Simulation summary

DFT-PBE predicts that the (0001) surface of Y2O3 in R-3c (7.6 Å film) has a mean nearest-neighbor separation of 2.164 angstrom, a film thickness t from the outermost nuclear positions of 5.919 angstrom and a minimum interatomic distance of 2.072 angstrom.
DFT-PBEsol gives Sr3GaN3(0001) in #176 (10.7 Å thick) a mean nearest-neighbor separation of 2.183 angstrom, a film thickness t from the outermost nuclear positions of 8.186 angstrom and a minimum interatomic distance of 1.910 angstrom.
DFT-PBEsol predicts that V2Al5(100) in #127 (9.0 Å thick) has a density of states within about 0.2 eV of the Fermi energy of 0.948 states/eV per atom.
DFT-PBEsol predicts that Li5Al4 in #164 has a density of states within about 0.2 eV of the Fermi energy of 0.145 states/eV per atom, a G_Hill of 40.20 GPa, a modulus of elasticity (Hill average) of 92.32 GPa, a c11 of 121.5 GPa, a c12 of 17.38 GPa and a c13 of 3.19 GPa.
DFT-HSE06 gives ordered PbSnSTe0.5Se0.5 in #6 (remark: doubtful: the step to a band edge, which was taken from another method's bands, may not hold here) a theoretical energy gap of 0.00 eV.
DFT (LDA) predicts that FeBC(10-10) in #186 (9.4 Å thick) has a work function Φ of 4.60 eV.
DFT-PBEsol predicts that Co2ZrSi2(100) in #139 (5.6 Å thick) has a mean nearest-neighbor separation of 2.316 angstrom, a film thickness t from the outermost nuclear positions of 3.973 angstrom and a minimum interatomic distance of 2.163 angstrom.
DFT-PBEsol predicts that substitutional Sb on the Si site in orthorhombic magnesium silicon nitride in #33 (1 out of 8) has an a of 5.402 angstrom, a unit-cell parameter b of 6.486 angstrom, a unit-cell parameter c of 5.066 angstrom, a doped-site bond distance d_avg, averaged over the 4 nearest neighbours of 2.073 angstrom and an atomic volume change ΔΩ/Ω0 of 4.108 %.